Simulation summary

Crystal & System & Method & Remark & E$_{B}$^F(Ta 4f, solid) − E$_{B}$^V(Ta 4f, TaF$_{5}$ gas) [eV] & Ta 4f core-level shift (CLS) with respect to the mean line inside the electrode [eV] \\
\hline
amorphous HfO2 between TaN(001) electrodes with 4.8 more O per nm² & Ta atom (bonded to 2 O at 1.91 to 2.06 Å and 4 N at 2.07 to 2.36 Å; 0.7 Å outside the electrode's outer plane) in a stack & LAK ΔSCF on r2SCAN geometries & atoms' shifts narrowly missed their lab check; one small model of the interface; the stack has a lower, rebuilt form & -10.37 & 1.40 \\